{"compound": "Mg2SeS", "space_group": "P-4m2", "system": "at a temperature of 600 K", "method": "r²SCAN", "cubic anharmonic force as a percentage of the harmonic force at classical thermal displacements": 30, "four-phonon percentage of the total scattering rate of heat-carrying phonons": 19, "percentage of lattice thermal conductivity from wave-like tunnelling": 1}
{"compound": "CdIn2GeAs4", "space_group": "I-42m", "system": "at 600 K", "method": "r²SCAN+rVV10", "cubic anharmonic force as a percentage of the harmonic force at classical thermal displacements": 26, "four-phonon percentage of the total scattering rate of heat-carrying phonons": 25, "percentage of lattice thermal conductivity from wave-like tunnelling": 3}
{"compound": "MnCrF4", "space_group": "P2_1/c", "system": "at a temperature of 300 K", "method": "r²SCAN+U", "cubic anharmonic force as a percentage of the harmonic force at classical thermal displacements": 22, "four-phonon percentage of the total scattering rate of heat-carrying phonons": 17, "percentage of lattice thermal conductivity from wave-like tunnelling": 17}
{"compound": "ScSnF7", "space_group": "P2_1/c", "system": "at a temperature of 300 K", "method": "r²SCAN", "cubic anharmonic force as a percentage of the harmonic force at classical thermal displacements": 17, "four-phonon percentage of the total scattering rate of heat-carrying phonons": 12, "percentage of lattice thermal conductivity from wave-like tunnelling": 37}